Calculated properties

With r2SCAN meta-GGA, we obtain for Na3Tb2TmS6 (C2/m) a NN Tm–S separation of 2.71 Å, a NN Tb–S separation of 2.75 Å and a NN Na–S separation of 2.90 Å.
With r2SCAN+U, we obtain for tetragonal PaCr2SbO8 (I-4m2) a NN Cr–O separation of 1.76 Å, a NN Pa–O separation of 2.25 Å and a NN Sb–O separation of 2.29 Å.
Calculations on Fe3NiP4 (Pm) with r2SCAN meta-GGA yield a NN Fe–P separation of 2.20 Å and a NN Ni–P separation of 2.24 Å.
Calculations on monoclinic Mo2P (dimolybdenum phosphide) (P2_1/m) with r2SCAN meta-GGA yield a NN Mo–P separation of 2.40 Å.